{"formula": "Sn2Ta2O7", "sg": "C2/m", "case": "+1% biaxial strain in the (001) plane", "xc": "r2SCAN", "directional harmonic mean hole mass ⟨1/mh*⟩⁻¹ [m_e]": 0.910, "E(ε) − E(0) [meV/atom]": 1.143, "average in-plane stress (tensile positive) [GPa]": 1.463}
{"formula": "tetragonal Hf2ZrPbO8", "sg": "P-42m", "xc": "mBEEF", "directional harmonic mean hole mass ⟨1/mh*⟩⁻¹ [m_e]": 1.673, "median optical transition energy [eV]": 8.312}
{"formula": "Rb2MgCaF6", "sg": "Fm-3m", "xc": "r2SCAN", "remark": "doubtful", "directional harmonic mean hole mass ⟨1/mh*⟩⁻¹ [m_e]": 3.335}
{"formula": "cubic RbPbRhF6", "sg": "F-43m", "xc": "LDA", "directional harmonic mean hole mass ⟨1/mh*⟩⁻¹ [m_e]": 4.591}
{"formula": "monoclinic C3H3BrN2O3", "sg": "P21/m", "case": "biaxially strained by +1% in the (100) plane, cell otherwise fixed", "xc": "rVV10", "remark": "doubtful", "directional harmonic mean hole mass ⟨1/mh*⟩⁻¹ [m_e]": 3.003}
{"formula": "orthorhombic BaYAlO4", "sg": "Imma", "case": "lattice fixed to that of BaScAlO4", "xc": "r2SCAN", "directional harmonic mean hole mass ⟨1/mh*⟩⁻¹ [m_e]": 1.182}
{"formula": "monoclinic lead(II) sulfite", "sg": "P21/m", "case": "under +3.6% shear between [010] and [100]", "xc": "r2SCAN", "directional harmonic mean hole mass ⟨1/mh*⟩⁻¹ [m_e]": 2.245, "E(ε) − E(0) [meV/atom]": 1.635, "shearing stress [GPa]": 1.015}
{"formula": "monoclinic Lu2SSe2", "sg": "C2/m", "case": "C2/m-ordered", "xc": "PBEsol+D3(BJ)", "directional harmonic mean hole mass ⟨1/mh*⟩⁻¹ [m_e]": 0.348}
{"formula": "trigonal Mg3Cd2ZnSe6", "sg": "P3m1", "xc": "r2SCAN", "directional harmonic mean hole mass ⟨1/mh*⟩⁻¹ [m_e]": 0.481}
{"formula": "Hg2Mg3SSe4", "sg": "R3m", "xc": "r2SCAN", "directional harmonic mean hole mass ⟨1/mh*⟩⁻¹ [m_e]": 0.243}
{"formula": "orthorhombic BaP2O4H4", "sg": "Ccce", "case": "uniaxially strained by +1% along [001]", "xc": "r2SCAN+D4", "directional harmonic mean hole mass ⟨1/mh*⟩⁻¹ [m_e]": 1.511}
{"formula": "BaSrAu2S2F2", "sg": "P4mm", "xc": "PBEsol", "directional harmonic mean hole mass ⟨1/mh*⟩⁻¹ [m_e]": 0.584}
{"formula": "rhombohedral InAl6P7", "sg": "R3m", "case": "uniaxially strained by -1% along [11-20]", "xc": "PBEsol", "directional harmonic mean hole mass ⟨1/mh*⟩⁻¹ [m_e]": 0.391, "E(ε) − E(0) [meV/atom]": 0.791, "uniaxial normal stress (compression negative) [GPa]": -1.186}
{"formula": "C51H33Cl3O4S4", "sg": "P1", "xc": "r2SCAN+D3(BJ)", "remark": "doubtful: the cell isn't fully relaxed", "directional harmonic mean hole mass ⟨1/mh*⟩⁻¹ [m_e]": 4.182}
{"formula": "Cs3TaSe4", "sg": "I-42m", "xc": "MS-PBEl", "directional harmonic mean hole mass ⟨1/mh*⟩⁻¹ [m_e]": 2.917}
{"formula": "InAl2PSb2", "sg": "Cm", "xc": "PBEsol", "directional harmonic mean hole mass ⟨1/mh*⟩⁻¹ [m_e]": 0.358}
{"formula": "tetragonal carbon disulphide", "sg": "P42/mnm", "case": "under 2 GPa pressure", "xc": "r2SCAN+D3(BJ)", "remark": "doubtful", "directional harmonic mean hole mass ⟨1/mh*⟩⁻¹ [m_e]": 0.778}
{"formula": "tetragonal calcium sulphate", "sg": "I41/a", "case": "lattice fixed to that of CaSeO4", "xc": "r2SCAN", "directional harmonic mean hole mass ⟨1/mh*⟩⁻¹ [m_e]": 4.963}
{"formula": "C4H7N3Te2", "sg": "P21/c", "xc": "r2SCAN+rVV10", "remark": "doubtful: the cells may differ in a second way, such as a distortion that only some of them made, so their differences needn't come from the stated change", "directional harmonic mean hole mass ⟨1/mh*⟩⁻¹ [m_e]": 0.926}
{"formula": "monoclinic Si2H4O2SSe", "sg": "Pc", "xc": "GLLB-SC", "directional harmonic mean hole mass ⟨1/mh*⟩⁻¹ [m_e]": 2.993}
{"formula": "tetragonal ordered Sn0.1Ge0.3Si0.6", "sg": "I-4m2", "xc": "r2SCAN", "directional harmonic mean hole mass ⟨1/mh*⟩⁻¹ [m_e]": 0.167}
{"formula": "In2Ga2Te3Se3", "sg": "Cm", "xc": "r2SCAN+D3(BJ)", "directional harmonic mean hole mass ⟨1/mh*⟩⁻¹ [m_e]": 0.451}
{"formula": "tetragonal Ti2SiGeO8", "sg": "I-4m2", "xc": "LDA", "directional harmonic mean hole mass ⟨1/mh*⟩⁻¹ [m_e]": 1.824}
{"formula": "AuSbTe", "sg": "C2/c", "xc": "optB88-vdW", "directional harmonic mean hole mass ⟨1/mh*⟩⁻¹ [m_e]": 0.217}